{"formula": "L12 TiPt₃", "xc": "r2SCAN meta-GGA", "density [g/cc]": 17.33, "electronic DOS g(EF) [per eV per atom]": 0.24}
{"formula": "Br1 Cl1 Zr1", "sg": "P6̄m2", "xc": "r2SCAN+rVV10", "density [g/cc]": 4.94, "energy relative to the most stable decomposition products [meV/atom]": 10, "cohesive energy of the solid [eV/atom]": 4.69}
{"formula": "Ce3AlN", "sg": "Pm-3m", "xc": "DFT (PBEsol)", "density [g/cc]": 6.96, "electronic DOS g(EF) [per eV per atom]": 1.68}
{"formula": "Ge4 K1 Y1", "sg": "P3̄m1", "xc": "DFT (PBEsol)", "density [g/cc]": 4.79, "electronic DOS g(EF) [per eV per atom]": 0.13}
{"formula": "antimony(III) bromide", "sg": "P6₃", "xc": "r2SCAN+D3", "density [g/cc]": 4.18, "energy relative to the most stable decomposition products [meV/atom]": 16, "experimental value": "SbBr3 (phase not stated): density 4.35 g/cm³ (298 K)"}
{"formula": "Ca3In2As4", "sg": "Pnnm", "xc": "r2SCAN+rVV10", "density [g/cc]": 4.70, "energy relative to the most stable decomposition products [meV/atom]": -16, "cohesive energy of the solid [eV/atom]": 3.73, "experimental value": "Ca3In2As4 (orthorhombic): density 4.69 g/cm³ (calculated from X-ray cell)"}
{"formula": "YbCd2", "sg": "P6/mmm", "xc": "r2SCAN meta-GGA", "density [g/cc]": 8.93, "energy relative to the most stable decomposition products [meV/atom]": -30, "cohesive energy of the solid [eV/atom]": 1.75, "electronic DOS g(EF) [per eV per atom]": 0.90}
{"formula": "ordered Sn₀.₅Ge₀.₅F₂", "sg": "C2", "xc": "rev-vdW-DF2", "density [g/cc]": 4.36, "energy relative to the most stable decomposition products [meV/atom]": 11}
{"formula": "H1 Sc2 Si2 Ti2", "sg": "I4/mmm", "xc": "r2SCAN+rVV10", "density [g/cc]": 3.71, "energy relative to the most stable decomposition products [meV/atom]": 46, "cohesive energy of the solid [eV/atom]": 5.07, "electronic DOS g(EF) [per eV per atom]": 0.77}
{"formula": "ThRuBi", "sg": "F-43m", "xc": "r2SCAN+rVV10", "density [g/cc]": 11.68, "energy relative to the most stable decomposition products [meV/atom]": 109, "cohesive energy of the solid [eV/atom]": 5.66, "electronic DOS g(EF) [per eV per atom]": 1.40}
{"formula": "PbNb5Se8", "sg": "C2/m", "xc": "r2SCAN meta-GGA", "density [g/cc]": 7.31, "energy relative to the most stable decomposition products [meV/atom]": 87, "cohesive energy of the solid [eV/atom]": 4.84, "electronic DOS g(EF) [per eV per atom]": 0.33}
{"formula": "Tc2FeP4", "sg": "Cm", "xc": "r2SCAN meta-GGA", "density [g/cc]": 6.49, "cohesive energy of the solid [eV/atom]": 4.87, "electronic DOS g(EF) [per eV per atom]": 0.36}